[LDA] parallel bilayer of WSi₂N₄ sliding from AbBcBbA BcCaCcB to AbBcBbA CaAbAaC stacking, compressed along the stacking direction at 4 GPa, stacking written bottom first, anions in caps (remark: not checked against measurements): γ_DW (shear, Frenkel-Kontorova) = 2.347 eV/nm, E_DW (tensile wall, FK model) = 3.947 eV/nm, domain wall (DW) width (tensile type, Frenkel-Kontorova estimate) = 8.36 nm